compound & symmetry & functional & remark & E_form [eV/atom] \\
\hline
YHfZr2 & Cmmm & OFR2 & doubtful: it includes the strain energy of another functional's geometry & 0.15 \\